DFT results

| formula | space group | case | functional | remark | result |
|---|---|---|---|---|---|
| CaLa2Nb2O9 | I4/mmm | - | MACE-MPA-0 (machine-learned potential) | without LO-TO splitting | highest zone-center phonon 775 cm⁻¹ |
| RaCaScPO6 | F-43m | on the lattice of RaCaScSbO6 | r²SCAN | doubtful | electron effective mass 0.70 electron masses |
| Ba2CdN2 | I4/mmm | -0.5% uniaxial strain along [110] | r²SCAN | doubtful | electron effective mass 0.78 electron masses |
| Ni4Ag3 | I4/mmm | - | r²SCAN | without LO-TO splitting | highest zone-center phonon 260 cm⁻¹ |